Calculated properties

* Mg<sub>2</sub>KCsF<sub>6</sub> (Fm-3m, cubic): DFT-HSE06 calculated least direct gap 8.97 eV
* Li<sub>2</sub>NaAs (Fm-3m, cubic): DFT-HSE06 calculated least direct gap 2.41 eV
* LuIrOSe2 (P-3m1): DFT-HSE06 calculated least direct gap 1.85 eV
* BaPtB<sub>2</sub>O<sub>6</sub> (R-3, rhombohedral): DFT-HSE06 calculated least direct gap 4.16 eV
* PON (Cc, monoclinic): DFT-HSE06 calculated least direct gap 6.92 eV
* PbIn2Se4 (Cccm): DFT-HSE06 calculated least direct gap 2.54 eV
* Ga<sub>2</sub>SrP<sub>2</sub> (R-3m, rhombohedral): DFT-HSE06 calculated least direct gap 0.96 eV
* ZrLi<sub>2</sub>Cl<sub>6</sub> (P-31m, trigonal): DFT-HSE06 calculated least direct gap 4.74 eV